First-principles data

scalar-relativistic r2SCAN predicts that a neutral Ni atom interacting with a neutral Se atom in vacuum (lowest electronic state found, spin-unrestricted) has an expectation value of the total spin-squared operator S² at r = 2 Å of 2.01.
rev-vdW-DF2//r2SCAN+rVV10 gives the reaction O-[C5H13O2Si]* + Hf(NMe2)4 → O-Hf(NMe2)3* + [C5H13O2Si]NMe2 (Hf(NMe2)4 = tetrakis(dimethylamido)hafnium) at a full inhibitor layer of trimethoxy(propyl)silane (bound by Si(nPr)(OMe)3 + H* → SiC5H13O2* + CH4O; 2.8 per nm²), less one molecule per cell, on amorphous SiO2 surface bearing 4.1 OH groups per nm² (1.45 nm² cell) (remark: not checked against measurements; an unconfirmed saddle; one patch of a glass that a learned potential made; the slab has a lower form) a transition-state energy relative to the separated reactants of 1.47 eV and an activation barrier from the adsorbed state of 2.22 eV.
r2SCAN on HSE06 geometries predicts that Ni replacing Hf in monoclinic HfO2 (P2_1/c) (charge -1, spin 1/2, about C1 symmetry, nucleus: O with 1 Ni at 1.86 Å and 2 Hf at 2.05 to 2.06 Å, 1.86 Å from the atom with the most spin) (remark: the ground state is unsure) has a CQ(¹⁷O) of -6.00 MHz and a Voronoi spin population of the atom of -0.029 electrons.
r2SCAN meta-GGA predicts that Si replacing Ga complexed with a vacant Ga site in InGaZnO4 (P2/m) (Ga and Zn ordered in rows, charge -2, C1 symmetry, local vibrational mode: the highest of 4, mainly a stretch of O-Si) (remark: its lab check passed, but had no case like this) has a ²⁸Si→³⁰Si isotope shift of the harmonic frequency for the defect's Si atom of -13.4 1/cm and a change in harmonic vibrational frequency on ¹⁸O labelling of one ¹⁶O lying 1.61 Å from the Si of the defect of -27.1 1/cm.